Simulation summary

* K5YZr3Se8 (P3m1): r²SCAN+rVV10 area-normalized exfoliation energy 36.1 meV Å⁻², exfoliation energy E_exf (dispersion term omitted) 30.9 meV Å⁻²
* TlTiSbO6 (P312), (0001) surface: r2SCAN surface energy σ 0.88 J m-2